Simulation summary

Q: What does r2SCAN give for a bismuth-on-tellurium substitution in Zn3BeTe4 in I-42m, tetragonal (1-in-16 replacement)?
A: The lattice parameter a is 5.978 angstrom, the lattice constant c is 12.12 angstrom, the mean dopant-site bond length (CN = 4) is 2.639 angstrom and the volumetric strain based on volume per atom is 0.364 %.

Task: estimate the rVV10 result for a tellurium-on-selenium substitution (site 8 of 8) in MoW2TaSe8 in Cm, monoclinic (with 6.25% tellurium).
Answer: average DOS within approximately ±0.4 eV of the Fermi level 0.302 states/eV per atom

Q: What does LDA give for a neutral Ti vacancy in a sheet of ZrTi3Se8 (36-atom cell) (remark: doubtful: the moment doesn't fit the electron count, so bands are partly filled on this k-mesh)?
A: The total spin magnetic moment of the cell is 1.5 μB and the max. atomic spin moment ms is 0.458 μB.

Q: What does r2SCAN give for NbZrHfN2 in R3m, rhombohedral?
A: The average DOS within approximately ±0.4 eV of the Fermi level is 0.342 states/eV per atom.

Task: estimate the HSE06 result for Zr3InC in Pm-3m.
Answer: Poisson's ratio (Voigt–Reuss–Hill average) 0.244

Task: estimate the rMS-RPBEl result for 2H-MoSe2.
Answer: computed widest band gap in the vicinity of the Fermi level 0.998 eV and computed electronic gap between occupied and empty levels 0.998 eV
Experimentally, it has a band gap of 1.1 eV (2H, indirect).

Task: estimate the LAK result for IrVTi2 in Fm-3m, cubic (remark: doubtful).
Answer: volume 15.5 Å³/atom

Task: estimate the PBEsol result for a manganese-on-nickel substitution in Zn3Ni2IrZr3 in P-62m, hexagonal (1-in-6 replacement).
Answer: average DOS within approximately ±0.4 eV of the Fermi level 0.743 states/eV per atom

Task: estimate the HSE06 result for an arsenic-on-germanium substitution (site 1 of 2) in Fe3Mn3Ge2 in P-6m2, hexagonal (1-in-6 replacement) (remark: doubtful: the cells may be in different spin or electronic states, so their differences needn't come from the stated change).
Answer: average DOS within approximately ±0.4 eV of the Fermi level 0.311 states/eV per atom, DOS spin polarization near EF -16.69 %, total spin magnetic moment of the cell 60.4 μB and max. atomic spin moment ms 3.928 μB

Q: What does PBEsol give for a germanium-on-gallium substitution in Ga2Ir2La in I4/mmm, tetragonal (1-in-10 replacement)?
A: The average DOS within approximately ±0.4 eV of the Fermi level is 0.460 states/eV per atom.

Task: estimate the r2SCAN+SOC result for a neutral lanthanum-site vacancy in Ga4Au3La2Mg in P-4m2, tetragonal (30-site supercell).
Answer: average DOS within approximately ±0.4 eV of the Fermi level 0.484 states/eV per atom

Q: What does PBEsol give for a silicon-on-carbon substitution (site 3 of 3) in Cu2C3S3 in P-1, triclinic (1-in-12 replacement)?
A: The average DOS within approximately ±0.4 eV of the Fermi level is 0.227 states/eV per atom.

Task: estimate the HSE06 result for BiAg6La6Sb5 in P321, trigonal (mid pair) (remark: doubtful: it includes the strain energy of another functional's geometry).
Answer: pair association energy (negative favors association) -0.009 eV

Q: What does r2SCAN give for an In2PAs(100) slab in Pca2_1, orthorhombic (3.6-Å-thick slab)?
A: The ⟨dNN⟩ is 2.528 angstrom, the film thickness (nucleus to nucleus) is 2.550 angstrom and the shortest interatomic distance is 2.494 angstrom.

Q: What does r2SCAN give for a neutral Sb vacancy in BaMg2Sb2 in I4/mmm (45-atom cell) (remark: doubtful)?
A: The total spin magnetic moment of the cell is 0.202 μB and the max. atomic spin moment ms is 0.012 μB.

Task: estimate the HSE06 result for a neutral selenium-site vacancy (next to 3 Zr) in Mn2ZrLiSe6 in P-3m1, trigonal (30-site supercell) (remark: doubtful).
Answer: total spin magnetic moment of the cell 23 μB

Q: What does HSE06 give for the (110) surface of Tl4InBr5 in I4/m (14.6 Å film)?
A: The computed band gap is 2.86 eV.

Q: What does r2SCAN+D4 give for an AgNaF2(100) slab in C2/m, monoclinic (13.6-Å-thick slab)?
A: The electron affinity χ is 3.69 eV.

Q: What does sX-LDA give for AgRh2Zr2 in P4/mbm, tetragonal?
A: The computed band gap is 0.00 eV.

Task: estimate the HSE06 result for a neutral tungsten-site vacancy (site 2 of 3) in W3TaS2Se6 in Pmm2, orthorhombic (24-atom host supercell, chemical potentials taken from the elemental phases) (remark: doubtful: it includes the strain energy of another functional's geometry).
Answer: defect formation enthalpy ΔHf 4.79 eV

Q: What does HISS give for the (010) surface of Ta3O7F in Cmmm (5.3 Å film)?
A: The electron affinity χ is 2.80 eV.

Q: What does HSE06 give for AlPd4 in P2_13, cubic?
A: The average DOS within approximately ±0.4 eV of the Fermi level is 0.351 states/eV per atom.

Task: estimate the r2SCAN result for a neutral hafnium-site vacancy in MoTa2HfC4 in I-4m2, tetragonal (32-atom host supercell, chemical potentials taken from the elemental phases).
Answer: defect formation enthalpy ΔHf 4.61 eV

Q: What does LDA give for Co2Rh2Mo3Ta in Fmm2, orthorhombic (remark: doubtful: it includes the strain energy of another functional's geometry)?
A: The mixing energy relative to Mo2RhCo and Ta2RhCo in the Pmmm structure is -8.127 meV per atom.